DFT results

Q: What does PET-OMat-S (machine-learned potential) give for ordered Sr0.5Ca0.5PdAu4 [No. 44]?
A: The volume is 20.9 Å³/atom.

Task: estimate the LDA (VWN) result for Ti3MoSi2 [No. 42].
Answer: density of states within about 0.2 eV of the Fermi level 0.783 states/eV per atom

Task: estimate the r²SCAN+D3(BJ) result for S [No. 20].
Answer: lattice constant a 5.243 Å, lattice constant b 7.918 Å, lattice constant c 4.772 Å, density 2.150 g/cm³ and mean distance to the nearest neighbour 1.977 Å
Experimentally, S (S8 molecular solid, Fddd) has a density of 2.07 g/cm³ (298 K).

Q: What does SevenNet-0 (machine-learned potential) give for Pd2PtCu [No. 123]?
A: The elastic constant C44 is 83.90 GPa, the Poisson's ratio (Hill average) is 0.382, the longitudinal speed of sound in a polycrystal is 4.471 km/s, the transverse speed of sound in a polycrystal is 1.952 km/s and the elastic Debye temperature is 268.7 K.